Calculated properties

[HSE06@PBE] K6ZnS4 [P63mc]: computed E_g^dir = 3.049 eV
[RPBE] GeBi2Se2Te2, freestanding sheet: computed E_g^dir = 0.434 eV
[LDA] antifluorite potassium monoxide [Fm-3m]: computed E_g^dir = 2.707 eV
[HSEsol] ordered Ba0.5Sr0.5O [R-3m], -4.5% biaxial strain in the (0001) plane: computed E_g^dir = 3.754 eV
[TPSS] Sr2LaNbO6 [Pmm2], +3% biaxial strain in the (001) plane, other dimensions held: computed E_g^dir = 2.811 eV
[PBE] ordered Ge0.5Si0.5O2 [P21], +0.75% biaxial strain in the (001) plane: computed E_g^dir = 3.989 eV
[PBE+D3] InAl2P3 [P3m1]: computed E_g^dir = 2.030 eV
[HSE06@PBE] aluminium tantalate [P2/c]: computed E_g^dir = 5.682 eV
[GW (G0W0 from PBE)] indium tantalate [Cmmm], +2% biaxial strain in the (100) plane: computed E_g^dir = 3.703 eV
[HSE06] cubic lead titanium oxide [Pm-3m]: computed E_g^dir = 2.750 eV
[GW (G0W0 from PBE)] SnO2 [P63mc], +4.5% biaxial strain in the (0001) plane: computed E_g^dir = 1.077 eV [measured: unstrained SnO2 (P42/mnm): band gap 3.5 eV (approximate)]
[PBEsol] SnZnSeTe [P3m1]: computed E_g^dir = 1.087 eV